Calculated properties

When hexagonal Au1 La1 Sn1 in P-6m2, no. 187 (no spin) is calculated with r2SCAN, the formation enthalpy is -0.91 eV/atom.
We ran PBE on LuAl in Cmcm and found that its formation enthalpy is -0.37 eV/atom.